{"formula": "GeScY", "sg": "#129", "xc": "PET-OMat-S (machine-learned potential)", "remark": "without LO-TO splitting", "highest optical phonon frequency at Γ [1/cm]": 256}
{"formula": "Au3V", "sg": "#221", "xc": "PBEsol", "remark": "without LO-TO splitting", "highest optical phonon frequency at Γ [1/cm]": 174}